According to LDA, Po2S3O (Pn-3m) has a V/N of 22 Å3/atom.

According to PET-OMat-S (machine-learned potential), LaIrNi2 (R3m) has a V/N of 19 Å3/atom.